Computed values

Ti2HfCN2 (Imm2), +1% uniaxial strain along [100]
functional: PBEsol
d_max from Hf to its first coordination shell: 2.227 Å
⟨ε_⊥⟩: -0.215 %

Ti5HfCN5 (Cm), +0.5% uniaxial strain along [100]
functional: PBE
d_max from Hf to its first coordination shell: 2.220 Å
⟨ε_⊥⟩: -0.092 %